First-principles data

compound, space group, method, result
SeF, #1, r²SCAN+rVV10, shortest Se–F distance 1.72 Å; shortest Se–Se distance 2.33 Å
Ti3Pd2Zn2 intermetallic, #166, r2SCAN, shortest Ti–Ti distance 2.54 Å; shortest Pd–Zn distance 2.63 Å
barium iridium fluoride BaIr2F12, #2, r²SCAN+rVV10, shortest Ir–F distance 1.82 Å; shortest Ba–F distance 2.73 Å
K3In2Sb3, Cmcm, r²SCAN+rVV10, shortest In–Sb distance 2.91 Å; shortest K–Sb distance 3.30 Å